(0001) surface of β-Si3N4 bearing 6.0 NH2 and 6.0 NH per nm², with 4.0 NH2 per nm² replaced by F, one impact of a neutral 25 eV Ar atom, incident along the normal, aimed at a point 0.1 Å from the highest Si atom, on a line that passes 0.54 Å from H 0.8 Å above the top and 0.95 Å from N at the top, slab at 0 K by r²SCAN molecular dynamics (remark: not checked against measurements; one trajectory, not a mean) => exit angle of the reflected Ar (from the normal) 28 degrees, scattering angle of the reflected Ar (from its incident direction) 152 degrees
bare NiAl(110), ordered monolayer of the thiol C6H5F9S (R-SH → RS* + ½ H2, R = 1H,1H,2H,2H-perfluorohexyl) by rev-vdW-DF2 (remark: not checked against measurements; a small difference, which magnifies errors) => reaction energy per added molecule (on going from 2.47 to 2.89 per nm², negative if favourable) -1.7 eV, reaction energy per added molecule (on going from 2.89 to 3.46 per nm², negative if favourable) -1.7 eV
amorphous SiOₓ with x = 1.75 (modelled as Si40O70), one triplet O2 molecule, at one cell's lowest site, centred 3.19 Å from the nearest atom of the undisturbed glass, closest contact O to O 3.10 Å by rev-vdW-DF2 on r²SCAN+rVV10 geometries (remark: not checked against measurements; the glass is a bond-switching model; the search can miss sites where the gas takes an electron or reacts) => solution energy (from the free gas, negative if bound) -0.29 eV
Ta(CH3)3Cl2(ads) → Ta(CH2)(CH3)2Cl2(ads) + H(ads) on Al3Ta(110) (Al termination, Al precoverage 17.2 nm⁻²), surface cell area 1.4 nm² by rev-vdW-DF2 (remark: this method missed its lab check on clean surfaces' barriers; the barrier may be too high, as the path starts above the reactants' lowest state; a lower path, on which other bonds change too, may exist; it binds differently on the clean surface) => energy of the transition state less that on the clean surface, both relative to the gas 0.86 eV
amorphous In-Ga-Zn-O (In:Ga:Zn = 1:1:4), O atom (neighbours Ga at 1.91 Å (which has 4 O), Ga at 1.94 Å (4 O), Zn at 2.04 Å (4 O), In at 2.28 Å (5 O); 3.13 Å from the defect) at an O vacancy holding one H (charge +1; as H on metal; the missing O was bonded to 2 In and 2 Zn; nearest metals In at 1.9 Å, Zn at 2.0 Å, Zn at 2.2 Å, In at 3.0 Å and Ga at 3.0 Å) by r²SCAN (remark: not checked against measurements; a learned potential made the glass; without the cell's charged background, about 0.2 eV higher per unit of positive charge; with the core hole its sign may differ) => initial-state O 1s binding-energy shift (relative to its element's mean in the defect-free film) 0.78 eV, initial-state O 1s binding-energy shift (relative to the same atom without the defect) 0.91 eV
Cl adatom on Pd(111) by GGA-PBEsol (remark: the same calculation in r2SCAN+rVV10 missed its lab check on barriers) => hopping diffusion barrier in the easiest direction 0.215 eV
4H-SiC(11-20) passivated with hydrogen except at the sites involved, reaction SiCl2(g) + CH3* → CH2(SiHCl2)* (insertion in a surface bond) at a surface Si atom, H adsorbed on a neighboring C atom, simulation cell of 1.07 nm² by HSE06-D3(BJ)//r²SCAN+rVV10 with a ωB97M-V cluster correction (remark: not checked against measurements; a higher saddle may lie on the way) => activation barrier (from the adsorbed state) 2.45 eV, transition-state energy (relative to the separated reactants) 1.75 eV, reverse barrier 3.58 eV, overall barrier (largest rise from any state to a later one) 2.45 eV
Mo(PF3)5 adsorbed on Mo(110) precovered with 3.4 I per nm², 1.75 nm² cell by rev-vdW-DF2 (remark: this method missed its lab check on clean surfaces; an adsorbed state may be short-lived) => formation energy (against Mo(s), HF(g), PH3(g) and H2(g)) -11.10 eV
a-Si2N2O slab carrying 1.7 NH2, 3.4 OH and 3.4 NH per nm² of surface, etch step (*N)(*O)2Si(NH2) + HF(g) + H2O(g) → (*O)2SiF(NH2) + *NH + H2O(g) (HF breaking the Si-N back bond, with H2O as the proton's relay), Si site with initial bond lengths Si-O 1.63, 1.64 Å and Si-N 1.71, 1.72 Å, breaking the 1.72 Å bond, 1.18 nm² cell by HSE06-D3(BJ)//r²SCAN+rVV10 (remark: its edge-sharing tetrahedra may be unusually reactive; one patch of a glass that a learned potential made; one site of one small amorphous model; the surface is metastable, as it has a lower form) => calculated gap of the thin slab with its surface states (after the step, with any gaseous product gone) 5.21 eV, highest occupied level of the slab (after the step, with any gaseous product gone, relative to vacuum) -6.21 eV, lowest unoccupied level of the slab (after the step, with any gaseous product gone, relative to vacuum) -1.00 eV
hydroxylated bixbyite Y2O3(111), with 3.1 bridging OH per nm², etch step HBr(g) → Br (on 1 Y) + H (on 1 O) (HBr splitting its H-Br bond, starting over Y and O), 1.94 nm² surface cell by rev-vdW-DF2//r²SCAN+rVV10 (remark: not checked against measurements) => reaction energy (from the separated reactants to the product) -2.15 eV
rhenium (Re) in P6_3/mmc, unsupported Ø 0.45 nm nanowire with [2-1-10] axial orientation, made, 3 atoms per period by r²SCAN (remark: magnetic here, unlike the bulk, perhaps spuriously; functionals differ widely on its moments; another spin state competes) => density of states at the Fermi level 0.944 states/(eV atom)
monoclinic HfO2 in P21/c, Lu on Hf's site next to Zr on Hf's site, charge +1, spin 1, about C1 symmetry, nucleus: O with 2 Hf at 2.11 to 2.27 Å and 1 Lu at 2.25 Å, with the most spin by PBEsol on HSE06 geometries => isotropic ¹⁷O hyperfine coupling a -9.89 MHz, axial ¹⁷O hyperfine coupling b (A∥ = a + 2b) -31.2 MHz, quadrupole coupling eQVzz/h of ¹⁷O -6.47 MHz, net spin on the atom (in its Voronoi cell) 0.486 electrons
tetragonal P42/nmc HfO2 with Sc and W substituting 12.5% and 6.25% of the cations, respectively, fully relaxed, single Hf26Sc4W2O64 SQS by r²SCAN+rVV10 (remark: the tetragonal cell is distorted, and is tetragonal only on average; the atoms moved further after the cell was relaxed, which leaves some stress) => effective coordination number of O 3.2, mean bond length of O 2.110 Å
amorphous In-Ga-Zn-O (In:Ga:Zn = 1:3:6), O atom (bonded to 1 In, 1 Ga and 1 Zn at 1.85 to 2.13 Å), pristine, quenched model 7 by r²SCAN (remark: such values missed their lab check; a learned potential made the glass) => quadrupole coupling C_Q of ¹⁷O 3.36 MHz, field-gradient asymmetry η 0.56
gaseous VCl3(OSiMe3)⁻, anion of: trichloro(trimethylsiloxo)vanadium by ωB97M-V//ωB97X-D3(BJ) => ground-state spin multiplicity 3
C in Fd-3m, In migration by the vacancy mechanism, path: the lowest for long-range travel, on C's site, paired with a vacancy of C, charge -2 by GGA-PBEsol (remark: depends on the cell's size) => migration barrier 9.70 eV